Computed values

Within B2GP-PLYP-D3(BJ)//ωB97X-D3(BJ), the gas-phase ion-pair formation e⁻ + ZnEt(CF3) → ZnEt⁺ + CF3⁻ + e⁻ (remark: not checked against measurements) is found to have a minimum energy thermochemically required for the reaction at 0 K of 8.36 eV.